First-principles data

C8H2Cu2N12O [C2/c] by r2SCAN+rVV10 => volume 12.6 Å³/atom
Na2ErYSe4 [P2/m] by r2SCAN+rVV10 => volume 24.9 Å³/atom
Rb4Hg3F10 [I4/mmm] by r2SCAN meta-GGA => volume 19.4 Å³/atom
CaCu2In3 [Cmcm] by r2SCAN meta-GGA => volume 21.3 Å³/atom